DFT results

Cd2SnSiAs4 [I-4] was studied in AMSET without the carriers' screening of phonons (r²SCAN's bands fitted to HSE06's, with spin-orbit coupling), where its μp at 600 K from AMSET equals 70 cm² V⁻¹ s⁻¹, its p-type PF_max (AMSET, 600 K) equals 34.2 μW/(cm K²), its Seebeck coefficient calculated with AMSET at 600 K and a hole concentration of 10¹⁹ cm⁻³ equals 390 μV/K, its maximum p-type thermoelectric figure of merit at 600 K (assumed κL) equals 1.04, its μh (AMSET, 600 K, second-best axis) equals 66 cm² V⁻¹ s⁻¹ and its Fröhlich scattering rate for holes in the pristine material at 600 K equals 43.2 per ps. WPt2 [Immm, no. 71] was studied in r2SCAN, where its V/N equals 15 A^3/atom. Within r²SCAN with the gap of G₀W₀@r²SCAN, with independent particles, double perovskite LiLa2TaO6 (gap: G0W0) is found to have a max. principal optical refractive index extrapolated to zero photon energy of 2.00 and a Wemple–DiDomenico oscillator energy of 10.8 eV. La2Si3O9 [P63/m, no. 176] was studied in Slack's formula on r²SCAN's elastic constants, where its lattice thermal conductivity at room temperature from the Slack model equals 2.05 W/m·K. The (130) surface plane of Er5Pt2Tl4 [Pbam, no. 55] was studied in r2SCAN, where its work function equals 3.9 eV. The (112) surface of DyRh2Si2 [P4/nmm] was studied in r2SCAN, where its work function equals 4.3 eV. Within r2SCAN, SmFe4Al8 [I4/mmm, no. 139] (remark: 4f moments left out; the magnetic order is undecided) is found to have a site magnetic moment (max.) of 2.05 μ_B, a μ_0M_s of 0.44 T, a spin polarization ratio at the Fermi energy (absolute value) of 43 % and a magnetic energy difference ΔE = E_other − EFM (lowest-energy other order) of 4 meV per magnetic atom. Within r2SCAN, Li2Cu3 [I4/mmm, no. 139] is found to have a ratio of the two largest principal plasma energies (smaller/larger) of 1, a solar absorptance αs (flat surface) of 20 %, a −ε′/ε″ (1064 nm) of 1.92, a 1064 nm reflectivity of 88 % and a variation of reflectance R with polarisation at 1064 nm of 25 points. Y3ZnS2 [Cmcm] was studied in r2SCAN, where its shear modulus μ equals 47 GPa and its Young's modulus equals 119 GPa. CsSb2S4 [P-1] was studied in r²SCAN+rVV10, where its theoretical smallest direct gap equals 1.83 eV. Within DD-r²SCANH with spin-orbit coupling, La2GaN3 [C2/c] is found to have a difference between the lowest direct and fundamental band gaps (E_dir − Eg) in DD-r2SCANH of 0.12 eV. V-phase Ti4Ni4Si7 was studied in r2SCAN, where its spectral bandwidth of optical hyperbolicity equals 0.00 eV, its CIELAB chroma equals 6, its lightness in CIE L*a*b* colour space equals 76, its CIELAB red–green component equals 0.00, its CIELAB b* equals 6 and its lowest principal plasma energy equals 1.91 eV. MgHg3Te4 [P-43m] was studied in r²SCAN+rVV10, where its net magnetic moment μ equals 0.0 Bohr magnetons per atom. Within PBEsol, Fe3Zn10 [Fmm2, no. 42] is found to have an average phonon-limited current spin polarization of 81 %, a maximum current spin polarization in any direction (electron–phonon scattering only) of 92 %, a magnitude of the mean spin polarization P of the phonon-limited conductivity of 81 % and an e-ph-limited resistivity at room temperature, minimised over current direction of 47.39 uOhm cm. Fe7Co [Im-3m, no. 229] was studied in r²SCAN, with independent particles, where its k (film, λ = 365 nm) equals 2.88 and its index of refraction of the film at 365 nm equals 2.90. Within r²SCAN with the coupling to phonons, HfGe2 [Cmcm, no. 63] is found to have a γ (r2SCAN) of 2.50 mJ/(mol K²). Within r2SCAN, ZrRh [Pnma, no. 62] is found to have a 1/α at 30.4 nm (TDDFT) of 7.8 nm, a 1/α at 58.4 nm (TDDFT) of 9.7 nm, a reflectance at a wavelength of 30.4 nm from time-dependent density functional theory of 3.96 % and a reflectance at a wavelength of 58.4 nm from time-dependent density functional theory of 9.4 %. RbScPo2 [R-3m, no. 166] was studied in Boltzmann equation in r²SCAN, where its relative coherence contribution to the lattice thermal conductivity at room temperature (BTE, r2SCAN) equals 4.60 %, its ratio of κL in the most conductive direction to that in the least conductive at room temperature (Boltzmann transport, r²SCAN) equals 1.22, its minimum principal component of κph(300 K) from the BTE at the r²SCAN level equals 1.93 W/m·K, its mean relative phonon linewidth at room temperature (BTE, r2SCAN) equals 3.66 % and its isotropic average of the lattice thermal conductivity at room temperature at the r2SCAN level equals 2.22 W/m·K. Sc2(SO4)2(SeO4) [Pc, no. 7] was studied in r²SCAN+rVV10, where its shear modulus μ equals 30 GPa and its Young's modulus equals 71 GPa. Within r²SCANh, Tl2MoO4 [C2, no. 5] is found to have a formation enthalpy of -1.6 eV atom⁻¹. TaMnPd6 [P4/mmm] was studied in r²SCAN, for the best-conducting or the mean polarisation (remark: above a zero of ε1 at 0.69 eV that is too damped to count), where its lowest plasmon energy (best-conducting or mean polarization) equals 9.01 eV. ordered CdSe0.25S0.75 [R3m, no. 160] was studied in G₀W₀@r²SCAN, where its onset energy of fast electron-initiated impact ionization (G0W0) equals 8.12 eV, its theoretical G0W0 quasiparticle gap used in the ionisation rate calculation equals 1.95 eV, its onset of fast hole impact ionization (II) in one-shot GW equals 12.5 eV and its one-shot GW lifetime of electrons 15 eV above the bottom of the conduction band equals 0.69 fs. Within r2SCAN, the (110) surface plane of Zr8C2N3 [C2/m, no. 12] is found to have a surface energy of 2.1 J m⁻². Within r2SCAN, Tb4RhIn [F-43m, no. 216] is found to have a V/N of 26 A^3/atom.